formula; symmetry; case; method; remark; result
Sn8C7Ge; P3m1; (0001) in-plane biaxial strain of +1.6%, no out-of-plane cell relaxation; PBE; -; electronic density of states near the Fermi level (within about 0.4 eV) 0.125 states/eV per atom
NbNi9Ga2; P4/mmm; -; PBEsol; doubtful; electronic density of states near the Fermi level (within about 0.4 eV) 0.536 states/eV per atom
NbMoV2O8; Pmmm; -0.8% (001) biaxial strain; PBE; -; "electronic density of states near the Fermi level (within about 0.4 eV) 0.514 states/eV per atom; degree of spin polarisation around EF 58.71 %; maximum site-projected spin moment 1.241 μ_B; E(ε) − E(0) 2.436 meV/atom; mean in-plane stress (negative in compression) -4.217 GPa"
Ge3Si2C; Cm; shear strain of +4.5% between the [001] and [010] directions; PBEsol; doubtful: the cells may differ in a second way, such as a distortion that only some of them made, so their differences needn't come from the stated change; "electronic density of states near the Fermi level (within about 0.4 eV) 0.103 states/eV per atom; E(ε) − E(0) 4.913 meV/atom"